Simulation summary

Q: What does r2SCAN molecular dynamics give for one impact of a neutral 25 eV Cl atom on clean amorphous InGaZnO<sub>4</sub> surface (incidence: normal, impact parameters: 0.86 Å (O, 2.0 Å deep) and 1.02 Å (Zn, 2.0 Å deep), slab temperature: 0 K, depth origin: topmost host atom, positive downward) (remark: one trajectory, not a mean; a learned potential made the glass)?
A: The projectile kinetic energy at 32.7 fs is 4.16 eV, the projectile kinetic energy at 49.4 fs is 2.05 eV, the projectile kinetic energy at 101.9 fs is 0.49 eV, the projectile kinetic energy at 143.1 fs is 0.29 eV, the projectile kinetic energy at 185.1 fs is 0.27 eV and the projectile kinetic energy at 269.7 fs is 0.27 eV.

Q: What does r2SCAN molecular dynamics give for one impact of a neutral 25 eV N atom on β-phase Si<sub>3</sub>N<sub>4</sub>(0001), clean and reconstructed (incidence: normal, impact parameters: 1.78 Å (N, 0.8 Å deep) and 0.46 Å (Si, 1.9 Å deep), slab temperature: 0 K, depth origin: topmost host atom, positive downward) (remark: one trajectory, not a mean)?
A: The projectile kinetic energy at 0.5 fs is 25.05 eV, the projectile kinetic energy at 3.9 fs is 24.97 eV, the projectile kinetic energy at 7.3 fs is 24.46 eV, the projectile kinetic energy at 10.7 fs is 23.59 eV, the projectile kinetic energy at 14.8 fs is 8.68 eV and the projectile kinetic energy at 15.3 fs is 5.55 eV.

Task: estimate the r2SCAN molecular dynamics result for one impact of a neutral 25 eV Ne atom on Cl-passivated 2×1 Si(100) surface with each dimer atom capped by a single Cl (normal incidence, aimed 0.1 Å from the highest Si atom, on a line passing 0.75 Å from an Cl 1.9 Å above the top and 0.10 Å from an Si at the top, slab at 0 K, depths below the host's highest atom, negative above it) (remark: one trajectory, not a mean).
Answer: projectile kinetic energy at 0.8 fs 24.99 eV, projectile kinetic energy at 5 fs 24.86 eV, projectile kinetic energy at 9.3 fs 23.32 eV, projectile kinetic energy at 13.9 fs 14.60 eV, projectile kinetic energy at 16.3 fs 9.46 eV and projectile kinetic energy at 20.5 fs 8.60 eV

Task: estimate the r2SCAN molecular dynamics result for one impact of a neutral 25 eV Ar atom on one-layer-thick 2D WS<sub>2</sub> (θ = 0°, impact point 0.1 Å from the topmost W, trajectory 1.77 Å and 1.80 Å from two uppermost S atoms, T = 0 K, depth measured downward from the host's top atom, negative above it) (remark: one trajectory, not a mean).
Answer: projectile kinetic energy at 48.3 fs 2.41 eV, projectile kinetic energy at 63.7 fs 4.81 eV, projectile kinetic energy at 76.7 fs 5.65 eV, projectile kinetic energy at 88.8 fs 6.33 eV, projectile kinetic energy at 100.4 fs 6.71 eV and projectile kinetic energy at 111.8 fs 6.79 eV

Q: What does r2SCAN molecular dynamics give for one impact of a neutral 15 eV Ar atom on freestanding graphene (perpendicular incidence, nominal impact point 0.1 Å from the midpoint of the top layer's widest interatomic gap, incidence axis 1.32 and 1.36 Å from C atoms in that layer, T<sub>s</sub> = 0 K, depth zero at the host's topmost atom and increasing into the bulk) (remark: one trajectory, not a mean)?
A: The projectile kinetic energy at 1.3 fs is 15.02 eV, the projectile kinetic energy at 9 fs is 14.59 eV, the projectile kinetic energy at 16.9 fs is 11.49 eV, the projectile kinetic energy at 27.4 fs is 2.18 eV, the projectile kinetic energy at 32.5 fs is 0.19 eV and the projectile kinetic energy at 63.7 fs is 1.48 eV.

Q: What does r2SCAN molecular dynamics give for one impact of a neutral 50 eV Ar atom on CH<sub>3</sub>-functionalized amorphous SiO<sub>2</sub> (4.1 Si-CH<sub>3</sub> per nm²) (impact along the surface normal, b = 0.98 Å relative to H 1.2 Å above the top and b = 1.54 Å relative to H 1.4 Å above the top, slab at 0 K, depths from the host's highest atom, sign negative above it) (remark: the total energy wasn't well conserved; one trajectory, not a mean; a learned potential made the glass)?
A: The projectile kinetic energy at 27.8 fs is 28.41 eV, the projectile kinetic energy at 33 fs is 25.79 eV, the projectile kinetic energy at 60.3 fs is 19.02 eV, the projectile kinetic energy at 103.3 fs is 5.41 eV, the projectile kinetic energy at 187.6 fs is 2.54 eV and the projectile kinetic energy at 269.8 fs is 3.05 eV.

Q: What does r2SCAN molecular dynamics give for one impact of a neutral 15 eV Ar atom on Si0.5Ge0.5(100)-(2×1), with one Cl on each dimer atom (incident along the normal, aimed at a point 0.1 Å from the highest Si atom, on a line that passes 0.64 Å from Cl 1.9 Å above the top and 0.10 Å from Si at the top, slab at 0 K, depths below the host's highest atom, negative above it) (remark: one trajectory, not a mean)?
A: The projectile kinetic energy at 60 fs is 1.70 eV, the projectile kinetic energy at 98.3 fs is 0.27 eV, the projectile kinetic energy at 182.3 fs is 0.25 eV, the projectile kinetic energy at 266.3 fs is 0.22 eV, the projectile kinetic energy at 350.3 fs is 0.23 eV and the projectile kinetic energy at 434.3 fs is 0.23 eV.

Task: estimate the r2SCAN molecular dynamics result for one impact of a neutral 25 eV Ar atom on chlorinated monoclinic-phase HfO<sub>2</sub>(-111), 2.3 nm⁻² terminal Cl plus 6.9 nm⁻² bridging Cl (impact along the surface normal, aimed at 0.1 Å from the centre of the broadest gap between the top-lying atoms, b = 0.14 Å relative to O 0.6 Å below the top and b = 1.89 Å relative to Hf 0.1 Å below the top, slab at 0 K, depths from the host's highest atom, sign negative above it) (remark: the total energy wasn't well conserved; one trajectory, not a mean).
Answer: projectile kinetic energy at 1.2 fs 25.02 eV, projectile kinetic energy at 7.1 fs 24.96 eV, projectile kinetic energy at 13 fs 24.54 eV, projectile kinetic energy at 19.1 fs 23.09 eV, projectile kinetic energy at 25.4 fs 20.33 eV and projectile kinetic energy at 32.1 fs 16.94 eV